## Y6BiP2S3 (space group C2/m)
r²SCAN results
states at the Fermi level per eV per atom of its element (Y 4d): 0.53
states at the Fermi level per eV per atom of its element (Bi 6s): 0.004
states at the Fermi level per eV per atom of its element (Bi 6p): 0.15
states at the Fermi level per eV per atom of its element (P 3p): 0.056
states at the Fermi level per eV per atom of its element (S 3p): 0.065

## RhCu (space group R-3m)
r²SCAN results
states at the Fermi level per eV per atom of its element (Rh 4d): 1.71
states at the Fermi level per eV per atom of its element (Cu 3d): 0.38

## Y2PdGe3 (space group Fmmm)
r²SCAN results
states at the Fermi level per eV per atom of its element (Y 4d): 0.82
states at the Fermi level per eV per atom of its element (Pd 4d): 0.21
states at the Fermi level per eV per atom of its element (Ge 4s): 0.018
states at the Fermi level per eV per atom of its element (Ge 4p): 0.18

## SrCu2GaF8 (space group P-1)
r2SCAN+U results
states at the Fermi level per eV per atom of its element (Sr 4d): 0.019
states at the Fermi level per eV per atom of its element (Cu 3d): 2.32
states at the Fermi level per eV per atom of its element (Ga 4s): 0.017
states at the Fermi level per eV per atom of its element (Ga 4p): 0.015
states at the Fermi level per eV per atom of its element (F 2p): 0.096

## HfCo3Si2 (space group P6/mmm)
r²SCAN results
states at the Fermi level per eV per atom of its element (Hf 5d): 0.29
states at the Fermi level per eV per atom of its element (Co 3d): 0.52
states at the Fermi level per eV per atom of its element (Si 3p): 0.19

## Sc3Au2Zn (space group P4/mmm)
r²SCAN results
states at the Fermi level per eV per atom of its element (Sc 3d): 0.84
states at the Fermi level per eV per atom of its element (Au 5d): 0.090
states at the Fermi level per eV per atom of its element (Zn 3d): 0.015

## Nb3V2W2 (space group C2/m)
r²SCAN results
states at the Fermi level per eV per atom of its element (Nb 4d): 0.88
states at the Fermi level per eV per atom of its element (V 3d): 1.47
states at the Fermi level per eV per atom of its element (W 5d): 0.53

## Li2Mg2NiPtIn2 (space group P-4m2)
r²SCAN results
states at the Fermi level per eV per atom of its element (Ni 3d): 0.56
states at the Fermi level per eV per atom of its element (Pt 5d): 0.22
states at the Fermi level per eV per atom of its element (In 5s): 0.052
states at the Fermi level per eV per atom of its element (In 5p): 0.63

## Ca2HfZrP4 (space group P2/m)
r²SCAN results
states at the Fermi level per eV per atom of its element (Ca 3d): 0.071
states at the Fermi level per eV per atom of its element (Hf 5d): 0.13
states at the Fermi level per eV per atom of its element (Zr 4d): 0.17
states at the Fermi level per eV per atom of its element (P 3p): 0.096

## Hf5TiRu4 (space group P4/mmm)
r²SCAN results
states at the Fermi level per eV per atom of its element (Hf 5d): 0.41
states at the Fermi level per eV per atom of its element (Ti 3d): 1.15
states at the Fermi level per eV per atom of its element (Ru 4d): 0.17

## NiPdSi2 (space group Pmc2_1)
r²SCAN results
states at the Fermi level per eV per atom of its element (Ni 3d): 0.27
states at the Fermi level per eV per atom of its element (Pd 4d): 0.15
states at the Fermi level per eV per atom of its element (Si 3p): 0.20

## In7Ga2Sn2 (space group C2/m)
r²SCAN results
states at the Fermi level per eV per atom of its element (In 5s): 0.11
states at the Fermi level per eV per atom of its element (In 5p): 0.27
states at the Fermi level per eV per atom of its element (Ga 4s): 0.11
states at the Fermi level per eV per atom of its element (Ga 4p): 0.28
states at the Fermi level per eV per atom of its element (Sn 5s): 0.079
states at the Fermi level per eV per atom of its element (Sn 5p): 0.37

## Th2Ga (space group I4/mcm)
r²SCAN results
states at the Fermi level per eV per atom of its element (Th 6d): 0.73
states at the Fermi level per eV per atom of its element (Th 5f): 0.21
states at the Fermi level per eV per atom of its element (Ga 4s): 0.047
states at the Fermi level per eV per atom of its element (Ga 4p): 0.44

## Rh2GeBi (space group Pmc2_1)
r²SCAN results
states at the Fermi level per eV per atom of its element (Rh 4d): 0.19
states at the Fermi level per eV per atom of its element (Ge 4s): 0.021
states at the Fermi level per eV per atom of its element (Ge 4p): 0.14
states at the Fermi level per eV per atom of its element (Bi 6s): 0.021
states at the Fermi level per eV per atom of its element (Bi 6p): 0.12

## CaThRh4 (space group F-43m)
r²SCAN results
states at the Fermi level per eV per atom of its element (Ca 3d): 0.13
states at the Fermi level per eV per atom of its element (Th 6d): 0.59
states at the Fermi level per eV per atom of its element (Th 5f): 0.092
states at the Fermi level per eV per atom of its element (Rh 4d): 0.49

## W2NiB2 (space group Immm)
r²SCAN results
states at the Fermi level per eV per atom of its element (W 5d): 0.46
states at the Fermi level per eV per atom of its element (Ni 3d): 0.35
states at the Fermi level per eV per atom of its element (B 2p): 0.065

## NiIrTe6 (space group R-3)
r²SCAN results
states at the Fermi level per eV per atom of its element (Ni 3d): 0.67
states at the Fermi level per eV per atom of its element (Ir 5d): 0.52
states at the Fermi level per eV per atom of its element (Te 5s): 0.033
states at the Fermi level per eV per atom of its element (Te 5p): 0.49

## Hf2V3Rh (space group R-3m)
r²SCAN results
states at the Fermi level per eV per atom of its element (Hf 5d): 0.27
states at the Fermi level per eV per atom of its element (V 3d): 0.55
states at the Fermi level per eV per atom of its element (Rh 4d): 0.20

## Ca2YMg2 (space group Cmmm)
r²SCAN results
states at the Fermi level per eV per atom of its element (Ca 3d): 0.84
states at the Fermi level per eV per atom of its element (Y 4d): 1.14

## Fe3CuSb12 (space group R-3)
r²SCAN results
states at the Fermi level per eV per atom of its element (Fe 3d): 0.042
states at the Fermi level per eV per atom of its element (Cu 3d): 0.005
states at the Fermi level per eV per atom of its element (Sb 5s): 0.001
states at the Fermi level per eV per atom of its element (Sb 5p): 0.008

## Ba2Sn2Sb3 (space group C2/m)
r2SCAN+rVV10 results
states at the Fermi level per eV per atom of its element (Ba 5d): 0.14
states at the Fermi level per eV per atom of its element (Sn 5s): 0.066
states at the Fermi level per eV per atom of its element (Sn 5p): 0.20
states at the Fermi level per eV per atom of its element (Sb 5s): 0.020
states at the Fermi level per eV per atom of its element (Sb 5p): 0.17

## NiInHfTe3 (space group P2_1/m)
r2SCAN+rVV10 results
states at the Fermi level per eV per atom of its element (Ni 3d): 0.94
states at the Fermi level per eV per atom of its element (In 5s): 0.13
states at the Fermi level per eV per atom of its element (In 5p): 0.052
states at the Fermi level per eV per atom of its element (Hf 5d): 0.43
states at the Fermi level per eV per atom of its element (Te 5s): 0.009
states at the Fermi level per eV per atom of its element (Te 5p): 0.31

## PuIr2Si2 (space group P4/nmm)
r²SCAN results
states at the Fermi level per eV per atom of its element (Pu 6d): 0.52
states at the Fermi level per eV per atom of its element (Pu 5f): 2.12
states at the Fermi level per eV per atom of its element (Ir 5d): 0.30
states at the Fermi level per eV per atom of its element (Si 3p): 0.25

## Ni2Zn3 (space group P4/mmm)
r²SCAN results
states at the Fermi level per eV per atom of its element (Ni 3d): 0.62
states at the Fermi level per eV per atom of its element (Zn 3d): 0.008

## YCo6P4 (space group P-6m2)
r²SCAN results
states at the Fermi level per eV per atom of its element (Y 4d): 0.17
states at the Fermi level per eV per atom of its element (Co 3d): 0.42
states at the Fermi level per eV per atom of its element (P 3p): 0.14

## La2RuAu (space group Amm2)
r²SCAN results
states at the Fermi level per eV per atom of its element (La 5d): 0.55
states at the Fermi level per eV per atom of its element (La 4f): 0.051
states at the Fermi level per eV per atom of its element (Ru 4d): 0.22
states at the Fermi level per eV per atom of its element (Au 5d): 0.031

## Sc2NbCo5B2 (space group P4/mbm)
r²SCAN results
states at the Fermi level per eV per atom of its element (Sc 3d): 0.20
states at the Fermi level per eV per atom of its element (Nb 4d): 0.50
states at the Fermi level per eV per atom of its element (Co 3d): 0.32
states at the Fermi level per eV per atom of its element (B 2p): 0.14

## Sr2PtScO6 (space group Fm-3m)
r²SCAN results
states at the Fermi level per eV per atom of its element (Sr 4d): 0.062
states at the Fermi level per eV per atom of its element (Pt 5d): 1.35
states at the Fermi level per eV per atom of its element (Sc 3d): 0.015
states at the Fermi level per eV per atom of its element (O 2p): 0.37

## Hf2TiNiPd3As4 (space group Pm)
r²SCAN results
states at the Fermi level per eV per atom of its element (Hf 5d): 0.096
states at the Fermi level per eV per atom of its element (Ti 3d): 0.25
states at the Fermi level per eV per atom of its element (Ni 3d): 0.13
states at the Fermi level per eV per atom of its element (Pd 4d): 0.050
states at the Fermi level per eV per atom of its element (As 4s): 0.003
states at the Fermi level per eV per atom of its element (As 4p): 0.057

## La3Co3Ga (space group Cmcm)
r²SCAN results
states at the Fermi level per eV per atom of its element (La 5d): 0.53
states at the Fermi level per eV per atom of its element (La 4f): 0.075
states at the Fermi level per eV per atom of its element (Co 3d): 0.47
states at the Fermi level per eV per atom of its element (Ga 4s): 0.029
states at the Fermi level per eV per atom of its element (Ga 4p): 0.50

## V2IrSi (space group Immm)
r²SCAN results
states at the Fermi level per eV per atom of its element (V 3d): 0.73
states at the Fermi level per eV per atom of its element (Ir 5d): 0.41
states at the Fermi level per eV per atom of its element (Si 3p): 0.088

## MgZr2Pt (space group P4mm)
r²SCAN results
states at the Fermi level per eV per atom of its element (Zr 4d): 0.54
states at the Fermi level per eV per atom of its element (Pt 5d): 0.15